With DFT-r2SCAN, we obtain for ZrNi2Al5 (space group I4/mmm) (remark: not checked against measurements) a ballistic conductance per unit area across the (001) plane of 0.300 ×10¹⁵ S/m², a ballistic conductance per unit area across the (100) plane of 0.514 ×10¹⁵ S/m², a ballistic conductance per unit area across the (110) plane of 0.520 ×10¹⁵ S/m², a ballistic conductance per unit area across the (101) plane of 0.501 ×10¹⁵ S/m², a ballistic conductance per unit area across the (111) plane of 0.513 ×10¹⁵ S/m² and a ⟨G/A⟩ in the ballistic limit, averaged over all plane normals of 0.449 ×10¹⁵ S/m².

With r2SCAN+SOC, we obtain for NbRh (space group P4/mmm, tetragonal) (structure optimized with r2SCAN) (remark: the lattice has imaginary phonons at 295 K in one or more functionals) a ballistic conductance per unit area across the (001) plane of 1.16 ×10¹⁵ S/m², a ballistic conductance per unit area across the (100) plane of 1.18 ×10¹⁵ S/m², a ballistic conductance per unit area across the (110) plane of 1.27 ×10¹⁵ S/m², a ballistic conductance per unit area across the (101) plane of 1.30 ×10¹⁵ S/m² and a ballistic conductance per unit area across the (111) plane of 1.33 ×10¹⁵ S/m².

With r2SCAN+SOC, we obtain for LaSn2 (space group Cmmm, orthorhombic) (r2SCAN-optimized geometry with lattice parameters a < c < b) a ballistic conductance per unit area across the (001) plane of 0.366 ×10¹⁵ S/m², a ballistic conductance per unit area across the (100) plane of 0.437 ×10¹⁵ S/m², a ballistic conductance per unit area across the (010) plane of 0.267 ×10¹⁵ S/m², a ballistic conductance per unit area across the (110) plane of 0.428 ×10¹⁵ S/m², a ballistic conductance per unit area across the (101) plane of 0.395 ×10¹⁵ S/m² and a ballistic conductance per unit area across the (011) plane of 0.363 ×10¹⁵ S/m².

With DFT-r2SCAN, we obtain for La3Sn4 (space group Cmcm, orthorhombic) (crystal structure from r²SCAN, cell edges a, b, c in order of increasing length) a ballistic conductance per unit area across the (111) plane of 0.205 ×10¹⁵ S/m².

Calculations on B2 IrAl (space group Pm-3m, cubic) with r2SCAN+SOC (remark: not checked against measurements) yield a ballistic conductance per unit area across the (001) plane of 0.306 ×10¹⁵ S/m², a ballistic conductance per unit area across the (110) plane of 0.291 ×10¹⁵ S/m², a ballistic conductance per unit area across the (111) plane of 0.293 ×10¹⁵ S/m² and a ⟨G/A⟩ in the ballistic limit, averaged over all plane normals of 0.295 ×10¹⁵ S/m².

Calculations on Zr3O (space group R-3c, rhombohedral) (structure optimized with r2SCAN) with LAK yield a ballistic conductance per unit area across the (0001) plane of 0.282 ×10¹⁵ S/m², a ballistic conductance per unit area across the (10-10) plane of 0.156 ×10¹⁵ S/m², a ballistic conductance per unit area across the (11-20) plane of 0.154 ×10¹⁵ S/m² and a ballistic conductance per unit area across the (10-11) plane of 0.174 ×10¹⁵ S/m².

With DFT-HSE06, we obtain for RhSb (space group Pnma) (r2SCAN structure, axes b < a < c) a ballistic conductance per unit area across the (111) plane of 0.379 ×10¹⁵ S/m².

With r2SCAN+SOC, we obtain for Pt3Ge2 (space group Cmcm) (r2SCAN structure, axes a < c < b) a ballistic conductance per unit area across the (001) plane of 0.482 ×10¹⁵ S/m², a ballistic conductance per unit area across the (100) plane of 0.692 ×10¹⁵ S/m², a ballistic conductance per unit area across the (010) plane of 0.459 ×10¹⁵ S/m², a ballistic conductance per unit area across the (110) plane of 0.673 ×10¹⁵ S/m², a ballistic conductance per unit area across the (101) plane of 0.649 ×10¹⁵ S/m² and a ballistic conductance per unit area across the (011) plane of 0.477 ×10¹⁵ S/m².